First-principles data

crystal	method	Ga-C distance (reacting bond in the first reactant) [Å]	Ga-C Mayer bond order (reacting bond in the first reactant)	Hirshfeld charge on the Ga in the first reactant [e]	H-O distance (reacting bond in the second reactant) [Å]	H-O Mayer bond order (reacting bond in the second reactant)
the gas-phase protolysis Ga(CH3)3 + CH3C(O)OH → Ga(CH3C(O)O)(CH3)2 + CH4	ωB97X-D3(BJ)	1.97	1.03	0.52	0.97	0.95